Calculated properties

Crystal & Symmetry & System & Theory & Remark & Result \\
\hline
Pt3S4TeSe & Cm & - & r2SCAN+rVV10 & doubtful: the gap is so narrow that the bands may be inverted & harmonic average of the effective mass of holes over crystal directions 0.342 m_0 \\
CuAg & P4/nmm & - & HSE06 & doubtful: it includes the strain energy of another functional's geometry & ΔH$_f$ 0.07 eV/atom \\
Cu$_2$MgTiS$_2$Se$_2$ & Fmm2 & - & PBEsol & - & computed band gap 0.71 eV \\
Li4OBrI & No. 107 & - & r²SCAN & - & harmonic average of the effective mass of holes over crystal directions 2.460 m_0 \\
ordered PbCdS$_{1.5}$Te$_{0.5}$ & Cm & +1.6% axial strain in the [010] direction & HSE06 & - & computed band gap 1.29 eV \\
Ag$_2$ZnSiSe$_2$S$_2$ & Pc & - & r²SCAN & - & volume per atom 22.4 Å3/atom \\
Cu$_2$AuMg & I$\bar{4}$m2 & - & mTASK & - & near-Fermi-level density of states (DOS, window half-width ≈ 0.2 eV) 0.262 states/eV per atom; average electron speed at the Fermi level 12.31 10⁵ m/s \\
zirconium monocarbide & P6/mmm & - & LAK & - & near-Fermi-level density of states (DOS, window half-width ≈ 0.2 eV) 0.412 states/eV per atom \\